Calculated properties

[scalar-relativistic ωB97M-V] K–La pair (neutral atoms, isolated), lowest-lying state found, classical elastic scattering, repulsive part of the interaction, vs. relative kinetic energy (remark: not checked against measurements): momentum-transport cross section for collisions at 100 eV = 4.99 Å², momentum-transport cross section for collisions at 300 eV = 2.92 Å², momentum-transport cross section for collisions at 1000 eV = 1.45 Å², momentum-transport cross section for collisions at 3000 eV = 0.723 Å²
[scalar-relativistic ωB97M-V] an isolated pair of neutral Te and Pb atoms, lowest electronic state found, classical scattering by the repulsive part of the potential, by centre-of-mass energy (remark: not checked against measurements): momentum-transport cross section for collisions at 100 eV = 6.08 Å², momentum-transport cross section for collisions at 300 eV = 4.02 Å², momentum-transport cross section for collisions at 1000 eV = 2.35 Å², momentum-transport cross section for collisions at 3000 eV = 1.31 Å²
[scalar-relativistic MP2] an isolated pair of neutral Si and Hg atoms, lowest electronic state found, classical scattering by the repulsive part of the potential, by centre-of-mass energy (remark: not checked against measurements): momentum-transport cross section for collisions at 100 eV = 4.12 Å², momentum-transport cross section for collisions at 300 eV = 2.58 Å², momentum-transport cross section for collisions at 1000 eV = 1.35 Å²
[scalar-relativistic Hartree-Fock] single gas-phase pair of neutral Bi atoms, lowest-lying state found, classical elastic scattering, repulsive part of the interaction, vs. relative kinetic energy (remark: not checked against measurements): momentum-transport cross section for collisions at 100 eV = 6.66 Å², momentum-transport cross section for collisions at 300 eV = 4.43 Å², momentum-transport cross section for collisions at 1000 eV = 2.64 Å², momentum-transport cross section for collisions at 3000 eV = 1.50 Å²
[scalar-relativistic LDA] an isolated pair of neutral W and Os atoms, lowest electronic state found, classical scattering by the repulsive part of the potential, by centre-of-mass energy (remark: not checked against measurements): momentum-transport cross section for collisions at 100 eV = 4.95 Å², momentum-transport cross section for collisions at 300 eV = 3.47 Å², momentum-transport cross section for collisions at 1000 eV = 2.14 Å², momentum-transport cross section for collisions at 3000 eV = 1.28 Å²
[scalar-relativistic LDA] Zn–Lu pair (neutral atoms, isolated), lowest-lying state found, classical elastic scattering, repulsive part of the interaction, vs. relative kinetic energy (remark: not checked against measurements): momentum-transport cross section for collisions at 100 eV = 4.28 Å², momentum-transport cross section for collisions at 300 eV = 2.73 Å², momentum-transport cross section for collisions at 1000 eV = 1.58 Å², momentum-transport cross section for collisions at 3000 eV = 0.889 Å²
[scalar-relativistic PBE0] an isolated pair of neutral F and Tc atoms, lowest electronic state found, classical scattering by the repulsive part of the potential, by centre-of-mass energy (remark: not checked against measurements): momentum-transport cross section for collisions at 100 eV = 2.65 Å², momentum-transport cross section for collisions at 300 eV = 1.63 Å², momentum-transport cross section for collisions at 1000 eV = 0.854 Å², momentum-transport cross section for collisions at 3000 eV = 0.393 Å²
[scalar-relativistic r²SCAN] Ge–Nb pair (neutral atoms, isolated), lowest-lying state found, classical elastic scattering, repulsive part of the interaction, vs. relative kinetic energy (remark: not checked against measurements): momentum-transport cross section for collisions at 100 eV = 4.36 Å², momentum-transport cross section for collisions at 300 eV = 2.70 Å², momentum-transport cross section for collisions at 1000 eV = 1.45 Å², momentum-transport cross section for collisions at 3000 eV = 0.783 Å²
[scalar-relativistic CCSD(T)] Zn–Cd pair (neutral atoms, isolated), lowest-lying state found, classical elastic scattering, repulsive part of the interaction, vs. relative kinetic energy (remark: not checked against measurements): momentum-transport cross section for collisions at 100 eV = 4.45 Å²
[scalar-relativistic MP2] Zr–Nb pair (neutral atoms, isolated), lowest-lying state found, classical elastic scattering, repulsive part of the interaction, vs. relative kinetic energy (remark: not checked against measurements; far from CCSD(T), as second order isn't enough): momentum-transport cross section for collisions at 100 eV = 4.57 Å², momentum-transport cross section for collisions at 300 eV = 3.03 Å², momentum-transport cross section for collisions at 1000 eV = 1.70 Å²
[scalar-relativistic ωB97M-V] Mn–Te pair (neutral atoms, isolated), lowest-lying state found, classical elastic scattering, repulsive part of the interaction, vs. relative kinetic energy (remark: not checked against measurements): momentum-transport cross section for collisions at 100 eV = 4.60 Å², momentum-transport cross section for collisions at 300 eV = 2.85 Å², momentum-transport cross section for collisions at 1000 eV = 1.49 Å², momentum-transport cross section for collisions at 3000 eV = 0.783 Å²
[scalar-relativistic MP2] He–Ni pair (neutral atoms, isolated), lowest-lying state found, classical elastic scattering, repulsive part of the interaction, vs. relative kinetic energy (remark: not checked against measurements; less sure, as one determinant describes the pair poorly): momentum-transport cross section for collisions at 100 eV = 1.10 Å², momentum-transport cross section for collisions at 300 eV = 0.545 Å², momentum-transport cross section for collisions at 1000 eV = 0.222 Å², momentum-transport cross section for collisions at 3000 eV = 0.0792 Å²
[scalar-relativistic LDA] Nb–Hf pair (neutral atoms, isolated), lowest-lying state found, classical elastic scattering, repulsive part of the interaction, vs. relative kinetic energy (remark: not checked against measurements): momentum-transport cross section for collisions at 100 eV = 4.67 Å², momentum-transport cross section for collisions at 300 eV = 3.14 Å², momentum-transport cross section for collisions at 1000 eV = 1.85 Å², momentum-transport cross section for collisions at 3000 eV = 1.04 Å²
[scalar-relativistic CCSD(T)] an isolated pair of neutral Ni and Xe atoms, lowest electronic state found, classical scattering by the repulsive part of the potential, by centre-of-mass energy (remark: not checked against measurements; less sure, as one determinant describes the pair poorly): momentum-transport cross section for collisions at 100 eV = 4.31 Å²
[scalar-relativistic PBE0] H–Lu pair (neutral atoms, isolated), lowest-lying state found, classical elastic scattering, repulsive part of the interaction, vs. relative kinetic energy (remark: not checked against measurements): momentum-transport cross section for collisions at 100 eV = 1.16 Å², momentum-transport cross section for collisions at 300 eV = 0.563 Å², momentum-transport cross section for collisions at 1000 eV = 0.220 Å², momentum-transport cross section for collisions at 3000 eV = 0.0815 Å²
[scalar-relativistic r²SCAN] Al–P pair (neutral atoms, isolated), lowest-lying state found, classical elastic scattering, repulsive part of the interaction, vs. relative kinetic energy (remark: not checked against measurements): momentum-transport cross section for collisions at 100 eV = 2.73 Å², momentum-transport cross section for collisions at 300 eV = 1.45 Å², momentum-transport cross section for collisions at 1000 eV = 0.674 Å², momentum-transport cross section for collisions at 3000 eV = 0.267 Å²
[scalar-relativistic CCSD(T)] He–Re pair (neutral atoms, isolated), lowest-lying state found, classical elastic scattering, repulsive part of the interaction, vs. relative kinetic energy (remark: not checked against measurements): momentum-transport cross section for collisions at 100 eV = 1.71 Å², momentum-transport cross section for collisions at 300 eV = 0.905 Å², momentum-transport cross section for collisions at 1000 eV = 0.392 Å², momentum-transport cross section for collisions at 3000 eV = 0.157 Å²
[scalar-relativistic r²SCAN] an isolated pair of neutral Co atoms, lowest electronic state found, classical scattering by the repulsive part of the potential, by centre-of-mass energy (remark: not checked against measurements): momentum-transport cross section for collisions at 100 eV = 3.04 Å², momentum-transport cross section for collisions at 300 eV = 1.91 Å², momentum-transport cross section for collisions at 1000 eV = 1.04 Å², momentum-transport cross section for collisions at 3000 eV = 0.558 Å²
[scalar-relativistic PBE0] an isolated pair of neutral B and Ag atoms, lowest electronic state found, classical scattering by the repulsive part of the potential, by centre-of-mass energy (remark: not checked against measurements): momentum-transport cross section for collisions at 100 eV = 2.35 Å², momentum-transport cross section for collisions at 300 eV = 1.39 Å², momentum-transport cross section for collisions at 1000 eV = 0.643 Å², momentum-transport cross section for collisions at 3000 eV = 0.276 Å²
[scalar-relativistic CCSD(T)] an isolated pair of neutral Br and Te atoms, lowest electronic state found, classical scattering by the repulsive part of the potential, by centre-of-mass energy (remark: not checked against measurements): momentum-transport cross section for collisions at 100 eV = 5.24 Å², momentum-transport cross section for collisions at 300 eV = 3.24 Å²
[scalar-relativistic LDA] Na–Re pair (neutral atoms, isolated), lowest-lying state found, classical elastic scattering, repulsive part of the interaction, vs. relative kinetic energy (remark: not checked against measurements): momentum-transport cross section for collisions at 100 eV = 3.57 Å², momentum-transport cross section for collisions at 300 eV = 2.12 Å², momentum-transport cross section for collisions at 1000 eV = 1.10 Å², momentum-transport cross section for collisions at 3000 eV = 0.552 Å²
[scalar-relativistic ωB97M-V] V–Nb pair (neutral atoms, isolated), lowest-lying state found, classical elastic scattering, repulsive part of the interaction, vs. relative kinetic energy (remark: not checked against measurements): momentum-transport cross section for collisions at 100 eV = 3.58 Å², momentum-transport cross section for collisions at 300 eV = 2.35 Å², momentum-transport cross section for collisions at 1000 eV = 1.33 Å², momentum-transport cross section for collisions at 3000 eV = 0.670 Å²
[scalar-relativistic ωB97M-V] K–Fe pair (neutral atoms, isolated), lowest-lying state found, classical elastic scattering, repulsive part of the interaction, vs. relative kinetic energy (remark: not checked against measurements): momentum-transport cross section for collisions at 100 eV = 3.08 Å², momentum-transport cross section for collisions at 300 eV = 1.81 Å², momentum-transport cross section for collisions at 1000 eV = 0.966 Å², momentum-transport cross section for collisions at 3000 eV = 0.461 Å²
[scalar-relativistic PBE0] an isolated pair of neutral Nb and W atoms, lowest electronic state found, classical scattering by the repulsive part of the potential, by centre-of-mass energy (remark: not checked against measurements): momentum-transport cross section for collisions at 100 eV = 4.64 Å², momentum-transport cross section for collisions at 300 eV = 3.18 Å², momentum-transport cross section for collisions at 1000 eV = 1.89 Å², momentum-transport cross section for collisions at 3000 eV = 1.06 Å²
[scalar-relativistic r²SCAN] an isolated pair of neutral Mo and Cs atoms, lowest electronic state found, classical scattering by the repulsive part of the potential, by centre-of-mass energy (remark: not checked against measurements): momentum-transport cross section for collisions at 100 eV = 5.67 Å², momentum-transport cross section for collisions at 300 eV = 3.59 Å², momentum-transport cross section for collisions at 1000 eV = 1.96 Å², momentum-transport cross section for collisions at 3000 eV = 1.06 Å²
[scalar-relativistic r²SCAN] O–Hf pair (neutral atoms, isolated), lowest-lying state found, classical elastic scattering, repulsive part of the interaction, vs. relative kinetic energy (remark: not checked against measurements): momentum-transport cross section for collisions at 100 eV = 2.69 Å², momentum-transport cross section for collisions at 300 eV = 1.70 Å², momentum-transport cross section for collisions at 1000 eV = 0.900 Å², momentum-transport cross section for collisions at 3000 eV = 0.438 Å²
[scalar-relativistic LDA] single gas-phase pair of neutral Sb atoms, lowest-lying state found, classical elastic scattering, repulsive part of the interaction, vs. relative kinetic energy (remark: not checked against measurements): momentum-transport cross section for collisions at 100 eV = 5.58 Å², momentum-transport cross section for collisions at 300 eV = 3.65 Å², momentum-transport cross section for collisions at 1000 eV = 2.09 Å², momentum-transport cross section for collisions at 3000 eV = 1.12 Å²
[scalar-relativistic ωB97M-V] He–Al pair (neutral atoms, isolated), lowest-lying state found, classical elastic scattering, repulsive part of the interaction, vs. relative kinetic energy (remark: not checked against measurements): momentum-transport cross section for collisions at 100 eV = 1.11 Å², momentum-transport cross section for collisions at 300 eV = 0.451 Å², momentum-transport cross section for collisions at 1000 eV = 0.133 Å², momentum-transport cross section for collisions at 3000 eV = 0.0380 Å²
[scalar-relativistic PBE0] Os–Pt pair (neutral atoms, isolated), lowest-lying state found, classical elastic scattering, repulsive part of the interaction, vs. relative kinetic energy (remark: not checked against measurements): momentum-transport cross section for collisions at 100 eV = 5.30 Å², momentum-transport cross section for collisions at 300 eV = 3.66 Å², momentum-transport cross section for collisions at 1000 eV = 2.23 Å², momentum-transport cross section for collisions at 3000 eV = 1.32 Å²
[scalar-relativistic PBE0] Ge–Sr pair (neutral atoms, isolated), lowest-lying state found, classical elastic scattering, repulsive part of the interaction, vs. relative kinetic energy (remark: not checked against measurements): momentum-transport cross section for collisions at 100 eV = 4.43 Å², momentum-transport cross section for collisions at 300 eV = 2.67 Å², momentum-transport cross section for collisions at 1000 eV = 1.43 Å², momentum-transport cross section for collisions at 3000 eV = 0.756 Å²
[scalar-relativistic ωB97M-V] F–Au pair (neutral atoms, isolated), lowest-lying state found, classical elastic scattering, repulsive part of the interaction, vs. relative kinetic energy (remark: not checked against measurements): momentum-transport cross section for collisions at 100 eV = 3.21 Å², momentum-transport cross section for collisions at 300 eV = 1.98 Å², momentum-transport cross section for collisions at 1000 eV = 1.04 Å², momentum-transport cross section for collisions at 3000 eV = 0.511 Å²
[scalar-relativistic MP2] He–Mn pair (neutral atoms, isolated), lowest-lying state found, classical elastic scattering, repulsive part of the interaction, vs. relative kinetic energy (remark: not checked against measurements): momentum-transport cross section for collisions at 100 eV = 1.19 Å², momentum-transport cross section for collisions at 300 eV = 0.562 Å², momentum-transport cross section for collisions at 1000 eV = 0.220 Å², momentum-transport cross section for collisions at 3000 eV = 0.0742 Å²